Simulation summary

Calculations on monoclinic Al32O47 (P2) (wavelength: 193, thickness: 2000, diameter: 50, bias: 3, gap: HSE06, bands: semilocal) with AMSET (on r2SCAN's bands) yield a photodiode electron mobility μ_n of 52.4 cm²/Vs and a μ_p in the photodiode of 39.7 cm²/Vs.
With AMSET (on r2SCAN's bands), we obtain for rock-salt barium selenide (Fm-3m) (wavelength: 355, thickness: 2000, diameter: 80, bias: 5, gap: HSE06, bands: semilocal, shift: 0.61) (remark: with an input set by hand) a photodiode electron mobility μ_n of 22.1 cm²/Vs and a μ_p in the photodiode of 9.5 cm²/Vs.
With AMSET (on r2SCAN's bands), we obtain for NaBiO2 (C2/c) (wavelength: 430, thickness: 400, diameter: 20, bias: 0.8, gap: HSE06, bands: semilocal) a photodiode electron mobility μ_n of 41.4 cm²/Vs and a μ_p in the photodiode of 13.5 cm²/Vs.
With AMSET (on r2SCAN's bands), we obtain for orthorhombic Ga6GeAs4Se5 (Imm2) (wavelength: 580, thickness: 500, diameter: 5, bias: 0, gap: HSE06, bands: semilocal) a photodiode electron mobility μ_n of 588.1 cm²/Vs and a μ_p in the photodiode of 69.5 cm²/Vs.
With AMSET (on r2SCAN's bands), we obtain for MgGeAs2 (I-42d) (wavelength: 670, thickness: 2500, diameter: 30, bias: 5, gap: HSE06, bands: semilocal) a photodiode electron mobility μ_n of 2227.1 cm²/Vs and a μ_p in the photodiode of 388.7 cm²/Vs.
Calculations on orthorhombic AlGaN2 (Pna21) with AMSET (on r2SCAN's bands) yield a photodiode electron mobility μ_n of 842.8 cm²/Vs and a μ_p in the photodiode of 56.3 cm²/Vs.
Calculations on rhombohedral AuCoO2 (R-3m) (wavelength: 530, thickness: 600, diameter: 10, bias: 0.5, gap: HSE06, bands: semilocal) with AMSET (on r2SCAN+U's bands) yield a photodiode electron mobility μ_n of 305.1 cm²/Vs and a μ_p in the photodiode of 383.2 cm²/Vs.
With AMSET (on r2SCAN's bands), we obtain for TlGaAl2As4 (I-4) (wavelength: 630, thickness: 600, diameter: 10, bias: 0.5, gap: HSE06, bands: semilocal) a photodiode electron mobility μ_n of 1897.9 cm²/Vs and a μ_p in the photodiode of 140.2 cm²/Vs.
With AMSET (on r2SCAN's bands), we obtain for orthorhombic ZnHgAsCl (Pna21) (wavelength: 355, thickness: 2000, diameter: 80, bias: 5, gap: HSE06, bands: semilocal) a photodiode electron mobility μ_n of 53.2 cm²/Vs and a μ_p in the photodiode of 1.9 cm²/Vs.
With AMSET (on r2SCAN's bands), we obtain for CrVO4-type indium phosphate (wavelength: 193, thickness: 2000, diameter: 80, bias: 5, gap: HSE06, bands: semilocal) a photodiode electron mobility μ_n of 49.1 cm²/Vs and a μ_p in the photodiode of 5.8 cm²/Vs.
Calculations on orthorhombic silicon diselenide (Ibam) (wavelength: 248, thickness: 2000, diameter: 50, bias: 3, gap: HSE06, bands: semilocal) with AMSET (on r2SCAN's bands) yield a photodiode electron mobility μ_n of 56.0 cm²/Vs and a μ_p in the photodiode of 24.7 cm²/Vs.